monoclinic NaFeO2 (C2/m, #12), biaxially strained by +0.8% in the (100) plane by PBE → maximum distance from Na to its first-shell neighbors 2.422 angstrom, strain perpendicular to the (100) plane -0.547 %
Na2O (Pnma), +2% uniaxial strain along [100] by PBE → maximum distance from Na to its first-shell neighbors 2.535 angstrom, average lateral strain -0.491 %